{"formula": "MgGeTeO₆", "sg": "#149", "case": "same cell size and shape as CdGeTeO₆", "xc": "DFT (r2SCAN)", "G_VRH [GPa]": 47.97, "isotropic Young's modulus in the Voigt–Reuss–Hill (VRH) scheme [GPa]": 119.9, "c11 [GPa]": 254.4, "c12 [GPa]": 92.65, "c13 [GPa]": 10.12}
{"formula": "Pt₂Se₃", "sg": "#166", "case": "-3% biaxial strain parallel to (0001)", "xc": "r2SCAN+D3(BJ)", "electronic density of states near the Fermi level (within about 0.2 eV) [states/eV per atom]": 0.225, "elastic strain energy [meV/atom]": 22.18, "average in-plane normal stress (+ tensile, − compressive) [GPa]": -5.746}
{"formula": "PuIn₂", "sg": "#65", "case": "+2.25% biaxial strain parallel to (100)", "xc": "HSEsol", "remark": "not the ground state", "calculated band gap [eV]": 0.00}
{"formula": "Y₆FeSb₂", "sg": "#189", "xc": "MACE-MPA-0 (machine-learned potential)", "formation energy [eV/atom]": -0.57}